HSE06 predicts that a complex of an interstitial H atom and Si-site Ge (H_i–Ge_Si) in alpha-quartz SiO2 (charge 0, spin 1/2, about C1 symmetry, nucleus: Si with 4 O at 1.60 to 1.61 Å, 3.21 Å from the atom with the most spin) (remark: this charge is never the stable one) has a net spin on the atom (in its Voronoi cell) of 0.006 electrons, a net s spin on the atom (in its PAW sphere) of 0.002 electrons, a net p spin on the atom (in its PAW sphere) of 0.003 electrons and a net d spin on the atom (in its PAW sphere) of 0.002 electrons.
r²SCAN predicts that Se on a lattice site (SeSi) in Si (charge state +1, 1 unpaired electron) has a displacement of Se from the lattice site of 0.00 Å.
PBE0-D3(BJ)//ωB97X-D3(BJ) gives the gas-phase dissociative electron attachment e⁻ + AlCl3(PMe3) → AlCl3⁻ + PMe3 (remark: not checked against measurements) a thermochemical threshold energy at 0 K of 0.26 eV.
RPBE predicts that a homoepitaxial Mo adatom at a close-packed step of Mo(110), Co solute atoms sitting in every other site of the step edge (remark: the same calculation in r2SCAN+rVV10 missed its lab check on barriers; the added element's arrangement is assumed) has a hopping barrier on the upper terrace of 0.653 eV, a hopping barrier along the step's foot of 0.656 eV, a barrier for descending the step by exchange, from its upper edge of 0.317 eV and a Ehrlich-Schwoebel barrier by exchange (descent saddle less terrace saddle) of 0.183 eV.
HSE06 on r2SCAN+rVV10 geometries predicts that tetragonal (P42/nmc) HfO2 (clamped to the polar phase's (011) plane at -3% biaxial strain, in its own lowest orientation) (remark: the same calculation in r2SCAN+rVV10 missed its lab check; the tetragonal cell is distorted, and is tetragonal only on average) has an energy relative to the polar Pca21 film of -83.4 meV per formula unit.
PBE0-D3(BJ)//ωB97X-D3(BJ) predicts that the gas-phase dissociative ionization e⁻ + BMe2(iPr) → BMe(iPr) + CH3⁺ + 2 e⁻ (remark: not checked against measurements) has a thermochemical threshold energy at 0 K of 14.27 eV.
r2SCAN+rVV10 predicts that the reaction O-H* + MoO2Cl2 → O-MoO2Cl* + HCl at a full inhibitor layer of benzotriazole (bound by benzotriazole + OH* → C6H4N3* + H2O; 3.6 per nm²) on a-Al2O3 slab with 7.2 surface OH per nm² (in-plane cell area 1.11 nm²) (remark: not checked against measurements; one patch of a glass that a learned potential made; the slab has a lower form) has a transition-state energy (relative to the separated reactants) of 0.98 eV, an activation barrier (from the adsorbed state) of 1.48 eV, a reaction energy (from the separated reactants to the adsorbed products) of 0.47 eV and a reaction energy (from the separated reactants to the separated products) of 1.00 eV.
r2SCAN-D4//ωB97X-D3(BJ) predicts that the gas-phase ion-pair formation e⁻ + MoCl3 → MoCl2⁺ + Cl⁻ + e⁻ (remark: not checked against measurements) has a thermochemical threshold energy at 0 K of 9.00 eV.
optB86b-vdW gives 2L SnSe2 with antiparallel AbC-AcB stacking order (under +4% biaxial strain, stacking listed bottom to top, anions in uppercase) (remark: not checked against measurements) a valence band maximum relative to the vacuum above of -6.103 eV and a conduction band minimum relative to the vacuum above of -5.613 eV.
r²SCAN gives an O atom (bonded to 2 Ga and 1 Zn; 2.99 Å from the defect) at an O vacancy (charge 0; the missing O was bonded to 1 In, 2 Ga and 1 Zn; nearest metals Ga at 1.6 Å, In at 2.1 Å, Ga at 2.2 Å, Zn at 2.5 Å and Ga at 2.9 Å) in amorphous InGaZnO4 of low density (4.75 g/cm³) (remark: such values missed their lab check; a learned potential made the glass) a quadrupole coupling C_Q of ¹⁷O of 5.03 MHz and a field-gradient asymmetry η of 0.83.
PBE0-D3(BJ) gives the gas-phase reaction Si(NCO)4 + NH3 → Si(NCO)3(NH2) + HNCO (remark: not checked against measurements; the barrier from the reactants' complex may be much higher) an activation enthalpy at 298 K (one step, from separated reactants) of 93.8 kJ/mol and an activation entropy at 298 K and 1 bar (one step, from separated reactants) of -169 J/(mol K).
r2SCAN ΔSCF gives a Ga atom (neighbours O at 1.80, 1.89 and 1.89 Å; H at 1.60 Å; nearest metal Zn at 3.04 Å; 1.6 Å from the defect) at an O vacancy holding two H (charge +2; as one H on metal and a hydroxyl; the missing O was bonded to 1 Ga and 3 Zn; nearest metals Ga at 1.7 Å, Zn at 2.0 Å, Zn at 2.1 Å, Zn at 2.4 Å and Ga at 3.3 Å) in amorphous In-Ga-Zn oxide (In:Ga:Zn = 1:3:6) (remark: not checked against measurements; a learned potential made the glass; includes a lasting rearrangement of the glass; without the cell's charged background, about 0.2 eV higher per unit of positive charge) a core-level Ga 2p binding-energy shift (relative to its element's mean in the defect-free film) of 0.67 eV.